DFT results

Q: What does r²SCAN shifted to the HSE06 gap give for Ba$_{3}$ZrF$_{10}$ (Cmcm)?
A: The refractive index at 589 nm (along a) is 1.56, the refractive index at 589 nm (along b) is 1.55 and the refractive index at 589 nm (along c) is 1.57.

Q: What does r²SCAN+rVV10 shifted to the HSE06 gap give for GaSbTe$_{3}$ (P2$_{1}$/m)?
A: The refractive index at 589 nm (at 47° from c) is 4.81, the refractive index at 589 nm (at 39° from a) is 5.18 and the refractive index at 589 nm (along b) is 5.86.

Task: estimate the r²SCAN shifted to the HSE06 gap result for K$_{3}$Ag$_{2}$HP$_{4}$O$_{14}$ (P$\bar{1}$).
Answer: refractive index at 589 nm (at 40° from b) 1.59, refractive index at 589 nm (at 28° from c) 1.73 and refractive index at 589 nm (along a) 2.82

Task: estimate the r²SCAN shifted to the HSE06 gap result for Cs$_{3}$K$_{2}$HgF$_{9}$ (P$\bar{3}$m1).
Answer: refractive index at 589 nm (across c) 1.17 and refractive index at 589 nm (along c) 1.13

Q: What does r²SCAN shifted to the HSE06 gap give for Tl$_{2}$BeF$_{4}$ (Pnma)?
A: The refractive index at 589 nm (along a) is 1.82, the refractive index at 589 nm (along b) is 1.83 and the refractive index at 589 nm (along c) is 1.82.

Task: estimate the r²SCAN shifted to the HSE06 gap result for Rb$_{3}$TlOs$_{2}$O$_{8}$ (P$\bar{3}$m1).
Answer: refractive index at 589 nm (across c) 2.14 and refractive index at 589 nm (along c) 2.15

Task: estimate the r²SCAN shifted to the HSE06 gap result for Ba2P2O7 (Pnma).
Answer: refractive index at 589 nm (along a) 1.63, refractive index at 589 nm (along b) 1.64 and refractive index at 589 nm (along c) 1.63

Task: estimate the r²SCAN+rVV10 shifted to the HSE06 gap result for RbCrTe$_{2}$ (P$\bar{3}$m1).
Answer: refractive index at 589 nm (across c) 3.08 and refractive index at 589 nm (along c) 3.37

Q: What does r²SCAN shifted to the HSE06 gap give for CsSeO3F (P21/c)?
A: The refractive index at 589 nm (along a) is 1.58, the refractive index at 589 nm (along b) is 1.60 and the refractive index at 589 nm (perpendicular to the ab plane) is 1.63.

Q: What does r²SCAN+U+rVV10 shifted to the HSE06 gap give for Co$_{3}$TeI$_{7}$ (P1)?
A: The refractive index at 589 nm (at 46° from a) is 2.39, the refractive index at 589 nm (at 44° from a) is 2.40 and the refractive index at 589 nm (at 41° from c) is 2.63.

Q: What does r²SCAN shifted to the HSE06 gap + spin-orbit coupling give for Bi$_{2}$O$_{2}$BrCl (P4mm)?
A: The refractive index at 589 nm (across c) is 2.69 and the refractive index at 589 nm (along c) is 2.44.

Task: estimate the r²SCAN shifted to the HSE06 gap result for CsTl(SeO$_{4}$)$_{2}$ (R$\bar{3}$).
Answer: refractive index at 589 nm (across c) 1.79 and refractive index at 589 nm (along c) 1.80

Task: estimate the r²SCAN+rVV10 shifted to the HSE06 gap result for C$_{19}$H$_{20}$INO$_{3}$ (P1).
Answer: refractive index at 589 nm (at 45° from a) 2.01, refractive index at 589 nm (at 3° from c) 2.00 and refractive index at 589 nm (at 46° from a) 3.88

Q: What does r²SCAN+rVV10 shifted to the HSE06 gap give for NH$_{4}$CaBr$_{3}$ (Pnma)?
A: The refractive index at 589 nm (along a) is 1.78, the refractive index at 589 nm (along b) is 1.79 and the refractive index at 589 nm (along c) is 1.79.

Q: What does r²SCAN+rVV10 shifted to the HSE06 gap give for MgS$_{2}$O$_{6}$F$_{2}$ (P$\bar{3}$)?
A: The refractive index at 589 nm (across c) is 1.53 and the refractive index at 589 nm (along c) is 1.47.

Task: estimate the r²SCAN shifted to the HSE06 gap result for Ca3Nd2PuN6 (C2/m).
Answer: refractive index at 589 nm (along b) 2.89, refractive index at 589 nm (nearly perpendicular to the ab plane) 2.89 and refractive index at 589 nm (at 4° from a) 3.22

Q: What does r²SCAN shifted to the HSE06 gap give for BaCuSi$_{2}$As$_{3}$ (Pnma)?
A: The refractive index at 589 nm (along a) is 3.57, the refractive index at 589 nm (along b) is 4.10 and the refractive index at 589 nm (along c) is 4.08.

Task: estimate the r²SCAN+rVV10 shifted to the HSE06 gap result for BaSrAsBr (R3m).
Answer: refractive index at 589 nm (across c) 2.86 and refractive index at 589 nm (along c) 2.69

Task: estimate the r²SCAN shifted to the HSE06 gap result for PrDyO$_{2}$(OH)$_{2}$ (Pm).
Answer: refractive index at 589 nm (perpendicular to the ab plane) 1.85, refractive index at 589 nm (along b) 1.89 and refractive index at 589 nm (along a) 1.90

Task: estimate the r²SCAN shifted to the HSE06 gap result for K$_{5}$IO$_{6}$ (C2/m).
Answer: refractive index at 589 nm (at 5° from a) 1.68, refractive index at 589 nm (along b) 1.69 and refractive index at 589 nm (nearly perpendicular to the ab plane) 1.70

Task: estimate the r²SCAN+rVV10 shifted to the HSE06 gap result for Ag$_{2}$P$_{2}$O$_{5}$F$_{2}$ (C2/c).
Answer: refractive index at 589 nm (along b) 1.66, refractive index at 589 nm (at 38° from a) 1.66 and refractive index at 589 nm (at 37° from c) 1.72

Q: What does r²SCAN shifted to the HSE06 gap give for CaGdCuS$_{3}$ (Cmcm)?
A: The refractive index at 589 nm (along a) is 2.69, the refractive index at 589 nm (along b) is 2.60 and the refractive index at 589 nm (along c) is 2.67.

Task: estimate the r²SCAN+rVV10 shifted to the HSE06 gap result for C15H10O6Zn (P2/c).
Answer: refractive index at 589 nm (along c) 1.61, refractive index at 589 nm (along b) 1.97 and refractive index at 589 nm (perpendicular to the bc plane) 2.11

Q: What does r²SCAN shifted to the HSE06 gap give for Zn$_{3}$MnCr$_{8}$Se$_{16}$ (R3m)?
A: The refractive index at 589 nm (across c) is 3.79 and the refractive index at 589 nm (along c) is 3.80.